Calculated properties

According to DFT-HSE06, a phosphorus dopant on a carbon site in Nb4AuSiC2 in P-6m2, No. 187 (site fraction 1/8) has a density of electronic states g(E) within roughly 0.4 eV on either side of the Fermi level of 0.374 states/eV per atom.

According to rev-vdW-DF2, a neutral selenium-on-tungsten antisite defect (site 2 of 2) in NbW3S6Se2 in P-6m2, No. 187 (calculated in a cell of 36 atoms) has a density of electronic states g(E) within roughly 0.4 eV on either side of the Fermi level of 0.297 states/eV per atom.

At the r2SCAN+rVV10 level, a chlorine dopant on a tellurium site in kotulskite (palladium monotelluride) in P6_3/mmc, No. 194 (site fraction 1/16) shows a density of electronic states g(E) within roughly 0.4 eV on either side of the Fermi level of 0.515 states/eV per atom.

At the HSE12s level, a neutral palladium-site vacancy (site 3 of 3) in Ca6Pd5Ag in Cmmm, No. 65 (calculated in a cell of 36 atoms) shows a density of electronic states g(E) within roughly 0.4 eV on either side of the Fermi level of 0.312 states/eV per atom.

At the MS1 level, Na substituting for Hf (site 3 of 3) in Hf5TaC4N2 in P-3m1 (1 in 15) shows a density of electronic states g(E) within roughly 0.4 eV on either side of the Fermi level of 0.182 states/eV per atom.

At the DFT-HSE06 level, Ni substituting for Zn in ZnC in P63/mmc (25% Ni) shows a density of electronic states g(E) within roughly 0.4 eV on either side of the Fermi level of 0.209 states/eV per atom.

According to DFT-PBEsol, LuY2Fe3Co6 in R-3m, No. 166 has a density of electronic states g(E) within roughly 0.4 eV on either side of the Fermi level of 1.079 states/eV per atom, a degree of spin polarisation around EF of -36.83 % and a maximum site-projected spin moment of 2.372 μ_B.

At the r2SCAN+rVV10 level, Ru2Rh3CoAl6 in I4/mmm, No. 139 (remark: doubtful) shows a density of electronic states g(E) within roughly 0.4 eV on either side of the Fermi level of 0.257 states/eV per atom.

According to HISS, a neutral germanium-site vacancy (next to 3 Co and 7 Ni) in CoNiGe in Pmc2_1, No. 26 (calculated in a cell of 24 atoms) has a density of electronic states g(E) within roughly 0.4 eV on either side of the Fermi level of 0.233 states/eV per atom, a degree of spin polarisation around EF of 0.20 %, a total spin moment ms of the cell of 15.66 μ_B and a maximum site-projected spin moment of 1.921 μ_B.

According to DFT-HSE06, a neutral aluminum-site vacancy in MgHfAl2 in P4/mmm, No. 123 (calculated in a cell of 32 atoms) has a density of electronic states g(E) within roughly 0.4 eV on either side of the Fermi level of 0.274 states/eV per atom.

At the DFT-r2SCAN level, a neutral rhodium-on-copper antisite defect in RhPdCuIn in F-43m, No. 216 (calculated in a cell of 32 atoms) shows a density of electronic states g(E) within roughly 0.4 eV on either side of the Fermi level of 0.504 states/eV per atom.

According to DFT-HSE06, a boron dopant on a carbon site (site 4 of 6) in Zr2Ta2AlC3 in P3m1, No. 156 (site fraction 1/24) has a density of electronic states g(E) within roughly 0.4 eV on either side of the Fermi level of 0.238 states/eV per atom.